[transition-state theory on r2SCAN+rVV10] amorphous SiO2 surface bearing 4.1 OH groups per nm², reaction [CH3O3S]* + Hf(NMe2)4 → NMe2* + [CH3O3S]Hf(NMe2)3 (Hf(NMe2)4 = tetrakis(dimethylamido)hafnium) at a full inhibitor layer of methanesulfonic acid (bound by MeSO3H + OH* → CH3SO3* + H2O; 3.4 per nm²), less one molecule per cell,, supercell area 1.45 nm², p_gas = 10 Pa (remark: not checked against measurements; a higher saddle may lie on the way; an unconfirmed saddle; one patch of a glass that a learned potential made; the separated products may be too high; the slab has a lower form; with estimated vibrations): log10(net TOF / s⁻¹) at 150 °C, without competing reactions = 1.0, log10(net TOF / s⁻¹) at 250 °C, without competing reactions = 0.0, log10(net TOF / s⁻¹) at 350 °C, without competing reactions = -0.7